According to a learned potential, on a structure that the potential relaxed and DFT didn't, NaAlSnO4 (P-6) has a volume of the MLFF-optimized structure without DFT optimization of 10.39 Å3/atom, a formation energy from a machine-learning potential on its own relaxed structure without DFT relaxation of -2.478 eV atom⁻¹ and a MLIP energy above competing phases (MLIP-relaxed structure, no DFT relaxation) of 64 meV/atom. According to a learned potential, on a structure that the potential relaxed and DFT didn't, PbMn2O4 (Ama2) has a volume of the MLFF-optimized structure without DFT optimization of 12.27 Å3/atom, a formation energy from a machine-learning potential on its own relaxed structure without DFT relaxation of -1.727 eV atom⁻¹ and a MLIP energy above competing phases (MLIP-relaxed structure, no DFT relaxation) of 59 meV/atom. According to a learned potential, on a structure that the potential relaxed and DFT didn't, Sc7As8 (Fm-3m) has a volume of the MLFF-optimized structure without DFT optimization of 21.15 Å3/atom, a formation energy from a machine-learning potential on its own relaxed structure without DFT relaxation of -1.228 eV atom⁻¹ and a MLIP energy above competing phases (MLIP-relaxed structure, no DFT relaxation) of 197 meV/atom. According to a learned potential, on a structure that the potential relaxed and DFT didn't, Nb2FeSi2 (C2/m) has a volume of the MLFF-optimized structure without DFT optimization of 14.15 Å3/atom, a formation energy from a machine-learning potential on its own relaxed structure without DFT relaxation of -0.564 eV atom⁻¹ and a MLIP energy above competing phases (MLIP-relaxed structure, no DFT relaxation) of 37 meV/atom.